Simulation summary

Crystal & Space group & System & Method & Binding energy relative to the Fermi level [eV] \\
\hline
chalcopyrite CdSnAs2 & I-42d & Sn 3d5/2 core level & HSE06 hybrid DFT & 482.87 \\
In4SbAs3 & P-43m & As 3d5/2 core level & HSE06 hybrid DFT & 39.95 \\